Calculated properties

PbSi2CGe2 (space group Imm2, No. 44) | DFT (PBEsol) | formation energy 0.44 eV per atom
Cs4Ge3S3 (space group Fmm2, No. 42) | PET-OMat-S (machine-learned potential) | formation energy -0.57 eV per atom
HfMoN2 (space group P-3m1, No. 164) | PW91 (remark: doubtful: it includes the strain energy of another functional's geometry) | formation energy -0.83 eV per atom
Al4Se3S (space group Cm, No. 8) | rev-vdW-DF2 | formation energy -0.80 eV per atom
CdZnSeTe (space group R3m, No. 160) | DFT (PBE) | formation energy -0.56 eV per atom
Cd3Zn3S5Se (space group Pmm2, No. 25) | DFT (PBE) (remark: doubtful: it includes the strain energy of another functional's geometry) | formation energy -0.44 eV per atom
Ca3TiCAs2 (space group P-6m2, No. 187) | DFT (PBE) (remark: not the ground state) | formation energy -0.41 eV per atom
PdCuIn4 (space group I422, No. 97) | DFT (PBEsol) | formation energy -0.23 eV per atom
Ni4GeSi3 (space group Pm) | DFT (LDA) (remark: doubtful: it includes the strain energy of another functional's geometry) | formation energy -0.54 eV per atom
TaNbN2 (space group P-6) | LAK (remark: doubtful: it includes the strain energy of another functional's geometry) | formation energy -1.29 eV per atom
SnSiSe4 (space group I-4) | MACE-MPA-0 (machine-learned potential) | formation energy -0.39 eV per atom
germanium carbide (GeC) (space group R3m, No. 160) | r2SCAN+rVV10 | formation energy 0.32 eV per atom